Within r²SCAN, BaPb2F6 (P-3m1) is found to have a heat of formation of -3.09 eV/atom.
LiCaBi (P-62m) was studied in HSE, where its calculated minimum direct energy gap equals 1.19 eV.
barium palladium antimonide (BaPd₂Sb₂) (P4/mmm) was studied in r²SCAN+rVV10, where its net spin moment equals 0.00 Bohr magnetons per atom.
bismuth indium tin selenide (Bi₃InSn₂Se₈) (C2/m) was studied in HSE, where its calculated minimum direct energy gap equals 0.73 eV.
Within GGA-PBE, tungsten nickel phosphide (WNiP₂) (P6₃/mmc) is found to have a ρ of 9.26 g/cm^3, an energy relative to the most stable decomposition products of -37 meV/atom, an E_coh per atom of 5.51 eV/atom and a density of states at the Fermi energy of 0.27 per eV per atom.
Within GGA-PBE, AgTaO3 (R3c) is found to have a heat of formation of -1.98 eV/atom.
iridium tantalum oxide (IrTaO₄) (Imma) was studied in r²SCAN, where its calculated band gap E_g equals 0.69 eV.
lithium chromium manganese phosphide (Li₄CrMn₂P₃) (P4/nmm) was studied in r²SCAN, where its net spin moment equals 0.00 Bohr magnetons per atom.
Within r²SCAN, CsTaB₂O₆ (P1̄) is found to have an incompressibility of 36 GPa.
NbSeOF₇ (P1) was studied in r²SCAN+D4, where its mean atomic volume equals 15.1 Å³/atom.
malayaite (CaSnSiO₅) was studied in r²SCAN, where its ρ equals 4.52 g/cm^3, its energy relative to the most stable decomposition products equals -3 meV/atom and its E_coh per atom equals 5.78 eV/atom. When CaSnSiO5 (C2/c) is measured, the density is 4.3 g/cm³ (malayaite).
YVO4 (I41/amd) (element: Li) was studied in r²SCAN, where its mean binding energy of lithium in the interstices equals 1.31 eV/atom, its average open-circuit voltage (OCV) for Li insertion equals 1.31 V, its volumetric swelling on lithium uptake equals 5.0 %, its moles of Li atoms taken up per mole of host formula units equals 1 and its energy above competing phases after full Li insertion equals 76 meV/atom.
Cs2NaLi2I5 (C2/m) was studied in diffusion Monte Carlo on cohesion (with LDA's fixed nodes), where its DMC atomization energy per atom equals 2.92 eV/atom.
SrPdH3 (Pm-3m) was studied in r²SCAN, where its mean atomic volume equals 11.2 Å³/atom.
Within r²SCAN+rVV10, tetragonal perovskite cesium strontium chloride is found to have a mean atomic volume of 34.6 Å³/atom.
Within r²SCAN, manganese scandium oxide (MnScO₃) (Cc) (remark: the magnetic order is undecided) is found to have a maximum local magnetic moment of 3.29 μB, a J_s of 0.86 T and an E(lowest non-FM order) − E(FM) of 4.7 meV per magnetic atom. Experimentally, MnScO3 (hexagonal YMnO3 type, P63cm) has an ordered moment of 4 μB (for Mn, approximate, neutron diffraction).